Within PW91, a sheet of Zr2Mo2Te3Se5 is found to have a density of electronic states g(E) within roughly 0.2 eV on either side of the Fermi level of 0.758 states/eV per atom. Within rev-vdW-DF2, trigonal ZrSnS₃Se (space group P3m1, trigonal) is found to have an average volume per atom of 23 Å3/atom. Nb₂AlC MAX phase (biaxial ε∥ = +1.5%, (0001) plane) was studied in PBEsol, where its density of electronic states g(E) within roughly 0.2 eV on either side of the Fermi level equals 0.416 states/eV per atom. TiSi2O6 (space group C222) (C222 order with 67% unlike pairs) was studied in PBE0, where its calculated band gap equals 7.0 eV.